Formula & Space group & Method & Remark & Result \\
\hline
Cs2PdTe2 & Immm & WC & - & harmonic mean of the directional hole effective masses 0.626 m_e \\
BiSb3O8 & C2, no. 5 & r2SCAN+D3(BJ)-ATM & doubtful & harmonic mean of the directional hole effective masses 3.474 m_e \\
BiHgRbCl6 & P312, no. 149 & LAK & doubtful & harmonic mean of the directional hole effective masses 8.217 m_e \\
Tl3La3Se2STe3 & Cm, no. 8 & PBEsol & - & harmonic mean of the directional hole effective masses 0.299 m_e; shear modulus (VRH average) 18.14 GPa; Young's modulus (Voigt–Reuss–Hill average) 46.23 GPa; maximum zone-centre phonon frequency ω_max of the modelled cell 202.5 cm-1; formation energy referenced to the R3m phases of LaTlSeTe and LaTlSTe 0.296 meV/atom; Voigt-Reuss-Hill Poisson ratio ν_VRH 0.274 \\
ordered MgS0.2Se0.2Te0.6 & R3m, no. 160 & PBEsol & - & harmonic mean of the directional hole effective masses 0.497 m_e \\
Al2ZnSe2S2 & P2, no. 3 & MN15-L & - & harmonic mean of the directional hole effective masses 0.817 m_e \\
ZrP2O6F2 & P-3m1 & AK13 & doubtful & harmonic mean of the directional hole effective masses 2.838 m_e \\
Cs4InF5 & I4 & r2SCAN & - & harmonic mean of the directional hole effective masses 2.676 m_e \\
Sr2RuH6 & Fm-3m & PBEsol & doubtful & harmonic mean of the directional hole effective masses 5.891 m_e \\
In2Ga2AlN5 & R3m & BEEF-vdW & - & harmonic mean of the directional hole effective masses 0.253 m_e \\
CdNaRbO2 & C2/m, no. 12 & r2SCAN & doubtful & harmonic mean of the directional hole effective masses 2.792 m_e \\
Mg2Ta2O7 & Fd-3m & MS1 & - & harmonic mean of the directional hole effective masses 1.587 m_e \\